{"compound": "BN", "space_group": "P-6m2", "system": "sheet, 2 layers", "measured": "BN (cubic, F-43m): electron affinity = -0.3 eV", "method": "PBEsol", "remark": "doubtful", "electron affinity χ [eV]": 1.6}
{"compound": "rock-salt NaCl", "space_group": "Fm-3m", "system": "(110) surface, 14.1 Å film", "measured": "NaCl (Fm-3m): ionisation energy = 8.54 eV (photoelectric threshold)", "method": "PBE0@PBE", "ionization potential (IP) [eV]": 7.7}
{"compound": "PtCo", "space_group": "P2/m, monoclinic", "system": "(001) surface plane, film thickness 12.9 Å", "method": "r2SCAN", "work function Φ [eV]": 5.3}
{"compound": "WSeTe", "system": "sheet", "method": "PBEsol", "remark": "doubtful", "electron affinity χ [eV]": 3.9}
{"compound": "Mo2SSeTe2", "space_group": "P3m1", "system": "neutral S-on-Se antisite, 24-atom cell", "method": "HSE06@PBE", "computed largest energy gap near the Fermi level [eV]": 0.944, "computed ε(lowest unoccupied) − ε(highest occupied) [eV]": 0.944}
{"compound": "SnSi4C5", "space_group": "P3m1, trigonal", "method": "LAK", "computed largest energy gap near the Fermi level [eV]": 1.268, "computed ε(lowest unoccupied) − ε(highest occupied) [eV]": 1.268}
{"compound": "SnSi3CGe3", "space_group": "Amm2, orthorhombic", "method": "r2SCAN", "cell volume per atom [Å³/atom]": 20}
{"compound": "α-SnSe", "space_group": "Pnma, orthorhombic", "system": "two-dimensional (2D) nanosheet, 2L", "measured": "bulk SnSe (orthorhombic, Pnma): smallest direct gap = 1.2 eV (300 K)", "method": "HSE06@PBE", "computed minimum direct energy gap [eV]": 1.488}
{"compound": "NiPtSi2", "space_group": "Pmc2_1, orthorhombic", "system": "(010) surface plane, film thickness 11.7 Å", "method": "LDA", "density of states N(E) averaged over approximately E_F ± 0.2 eV [states/eV per atom]": 0.514}
{"compound": "PdCo3", "space_group": "Imm2, orthorhombic", "system": "(100) surface plane, film thickness 5.1 Å", "method": "PBEsol", "net spin moment [μB per atom]": 1.5}
{"compound": "Ga2PAs", "space_group": "P3m1, trigonal", "system": "neutral vacancy on the arsenic sublattice (V_As), 36 atoms/cell", "method": "HSE03", "remark": "doubtful", "total spin magnetic moment of the cell [μ_B]": 1}
{"compound": "8H-ZnS", "space_group": "P63mc", "system": "neutral S vacancy (site 3 of 4), 48-atom cell", "measured": "undoped ZnS (8H, P63mc): band gap = 3.83 eV", "method": "mBJ", "computed largest energy gap near the Fermi level [eV]": 3.086, "computed ε(lowest unoccupied) − ε(highest occupied) [eV]": 3.086}
{"compound": "Cu2Co3", "space_group": "Immm, orthorhombic", "system": "(001) surface plane, film thickness 6.3 Å", "method": "PBE", "work function Φ [eV]": 4.5}
{"compound": "NiCoFe2B2", "space_group": "Fmm2, orthorhombic", "system": "(110) surface plane, film thickness 5.3 Å", "method": "r2SCAN", "remark": "doubtful: it includes the strain energy of another functional's geometry", "surface energy per unit area [J m⁻²]": 2.5}
{"compound": "SiSe2", "space_group": "Ibam", "system": "Cl substituting for Se, 6.25% Cl", "method": "PBE+D3(BJ)", "a [Å]": 5.661, "lattice parameter b [Å]": 9.691, "length of lattice vector c [Å]": 5.819, "mean dopant–neighbour distance over the 2 closest atoms [Å]": 2.340, "lattice volume change on a per-atom basis [%]": -1.359}
{"compound": "YSeH", "space_group": "P-6m2, hexagonal", "system": "bismuth substituting for selenium (Bi_Se), 1/8 substitution", "method": "r2SCAN", "a [Å]": 3.853, "length of lattice vector c [Å]": 4.010, "mean dopant–neighbour distance over the 12 closest atoms [Å]": 3.039, "lattice volume change on a per-atom basis [%]": 3.119}